1. Ba2Mg4SbAsBi2 in Cm, no. 8: HSE computed Eg 1.20 eV
2. Pd5Sn(10-10) surface in R32, no. 155, 5.5 Å film: HSE12s electronic density of states near the Fermi level (within about 0.2 eV) 0.461 states/eV per atom
3. ScInN2 in R3m, no. 160, Si_N defect (site 1 of 8), 1 in 24: HSE (remark: doubtful: a hybrid seldom loses a moment, so this one has probably kept a false state from its start) computed largest gap near EF 0.537 eV, computed E_LUMO − E_HOMO 0.000 eV, total spin magnetic moment of the cell 0.000 Bohr magnetons, max. atomic spin moment ms 0.000 Bohr magnetons
4. YAlN2 in Pna21, (100) surface, 11.9 Å film: GGA-PBEsol E_vac − E_VBM 3.02 eV